First-principles data

1. PtCoLa2Ge4 in Amm2, no. 38: DFT (r2SCAN) states at Fermi level with spin-orbit coupling 0.41 per eV per atom
2. Sn4AuRh2 in R-3m, no. 166: DFT (r2SCAN) states at Fermi level with spin-orbit coupling 0.38 per eV per atom
3. Ta6InSb in Pm-3: DFT (r2SCAN) states at Fermi level with spin-orbit coupling 1.25 per eV per atom
4. Pt5Ni24 in I-43m, no. 217: DFT (r2SCAN) states at Fermi level with spin-orbit coupling 1.24 per eV per atom, cohesive energy with spin-orbit coupling 4.65 eV/atom